First-principles data

| Formula | Symmetry | Case | Functional | Remark | Result |
|---|---|---|---|---|---|
| C | Fd-3m | Mo on C's site | r²SCAN with HSE06 band edges | less sure for a partly filled d or f shell; a charge may not be stable; an unsure finite-size correction; the host's gap may be too narrow | (+2/+1) double donor level above the valence band 0.26 eV; (+2/+1) double donor level below the conduction band 5.04 eV |
| an extra Al atom in amorphous LaAlO3 | - | mean over cells' lowest sites | r²SCAN+rVV10 on r²SCAN geometries | not checked against measurements; a learned potential made the glass; a charge between them is left out, as it didn't stay on the guest | (+3/+1) transition level above the valence band 3.47 eV |
| Al₇BN₈ | Cm | molybdenum dopant on a boron site, alloy with an ordered atomic arrangement | G₀W₀@r²SCAN + r²SCAN relaxation energies | less sure for a partly filled d or f shell; an unsure finite-size correction; the host's gap may be too narrow; not converged with the cell's size; not checked against measurements | (+3/+2) triple donor level above the valence band 1.16 eV |
| ZnTe | F-43m | N on Te's site | r²SCAN+rVV10 with HSE06 band edges + a hydrogenic model with r²SCAN's band mass | spin-orbit coupling matters here, and is left out; this method missed its lab check | (0/-1) acceptor level above the valence band 0.07 eV; (0/-1) acceptor level below the conduction band 2.25 eV |
| nitrogen substituting for oxygen in amorphous indium gallium zinc oxide (In:Ga:Zn = 3:2:1) | - | O site originally coordinated by Ga (1.82 Å), Zn (1.88 Å) and In (2.14 Å) | HSE | a learned potential made the glass; not checked against measurements, and a related check on crystals missed; one site in one model | (+1/-1) transition level above the valence band 2.44 eV |
| amorphous indium gallium oxide (In:Ga = 1:1 in atomic ratio) with interstitial oxygen | - | site that forms a peroxide in charge state 0, with one O bonded to Ga at 1.93 and 1.94 Å and the other to Ga at 1.98 Å and In at 2.15 Å | HSE | a learned potential made the glass; not checked against measurements, and a related check on crystals missed; one site in one model; includes a lasting rearrangement of the glass | (0/-2) transition level above the valence band 1.47 eV |
| P_S defect in a free-standing 2H-WS₂ monolayer | - | - | r²SCAN+rVV10 | depends on the cell's size; such values missed their lab check | (+1/0) donor level above the valence band -0.30 eV; (+1/0) donor level below the conduction band 2.28 eV; charge-state transition energy E(+1/0) on the absolute vacuum scale -6.25 eV |
| alpha-quartz GeO₂ | P3₁21 | chromium dopant on a germanium site | r²SCAN with HSE06 band edges | less sure for a partly filled d or f shell; the host's gap may be too narrow; this method missed its lab check | (+2/+1) double donor level above the valence band 1.40 eV; (+2/+1) double donor level below the conduction band 4.09 eV; (+1/0) donor level above the valence band 2.59 eV; (+1/0) donor level below the conduction band 2.90 eV; (0/-1) acceptor level above the valence band 4.96 eV; (0/-1) acceptor level below the conduction band 0.52 eV |
| Fe adatom on a freestanding 2H-MoS₂ monolayer | - | - | r²SCAN+rVV10 + SOC | such values missed their lab check | (+2/+1) double donor level above the valence band -0.82 eV; (+2/+1) double donor level below the conduction band 2.55 eV; charge-state transition energy E(+2/+1) on the absolute vacuum scale -6.94 eV; (+1/0) donor level above the valence band 0.90 eV; (+1/0) donor level below the conduction band 0.83 eV; charge-state transition energy E(+1/0) on the absolute vacuum scale -5.22 eV |
| alpha-AlF₃ | R3̄c | tantalum interstitial | r²SCAN with HSE06 band edges | a lower state may be missing; spin-orbit coupling matters here, and is left out; less sure for a partly filled d or f shell; the host's gap may be too narrow | (+1/0) donor level above the valence band 8.24 eV; (+1/0) donor level below the conduction band 2.28 eV |
| C on S's site in free-standing monolayer 1T-ZrS2 | - | - | r²SCAN+rVV10 | the same atoms are lower as another defect; one charge is never the lowest in HSE06 (negative U); such values missed their lab check | (+1/0) donor level above the valence band 0.61 eV; (+1/0) donor level below the conduction band 0.93 eV; charge-state transition energy E(+1/0) on the absolute vacuum scale -6.19 eV; (0/-1) acceptor level above the valence band 1.09 eV; (0/-1) acceptor level below the conduction band 0.45 eV; charge-state transition energy E(0/-1) on the absolute vacuum scale -5.71 eV |
| substitutional defect W_Hf in an unsupported 1T-HfSe₂ sheet one monolayer thick | - | - | r²SCAN+rVV10 | such values missed their lab check | (0/-1) acceptor level above the valence band 0.46 eV; (0/-1) acceptor level below the conduction band 0.50 eV; charge-state transition energy E(0/-1) on the absolute vacuum scale -5.44 eV |